DFT-PBE gives AgSbF₄ [Cmmm] a m_h* (harmonic average over directions) of 1.023 m₀.

DFT-PBEsol predicts that LuScO3 [P3m1] has a m_h* (harmonic average over directions) of 0.853 m₀.

LDA (VWN) gives GaAlN₂ [P3m1] a m_h* (harmonic average over directions) of 0.661 m₀.

DFT-PBEsol predicts that hexagonal WO3 [P6/mmm] (+3% uniaxial strain along [1-100], other dimensions held) (remark: doubtful) has a m_h* (harmonic average over directions) of 1.896 m₀ and a strain energy of 15.22 meV per atom.

r2SCAN+D3(BJ) gives NaBr [Fm-3m] (on the lattice of AgBr) a m_h* (harmonic average over directions) of 0.943 m₀.

PBEsol+D3 predicts that In4Se3S [P-6m2] has a m_h* (harmonic average over directions) of 0.147 m₀.

vdW-DF-cx gives ZrPCl [P4̄m2] a m_h* (harmonic average over directions) of 1.049 m₀.

DFT (r2SCAN) gives Mo₂Se₃Te [P3m1] (-1.5% biaxial strain in the (0001) plane) a m_h* (harmonic average over directions) of 1.315 m₀.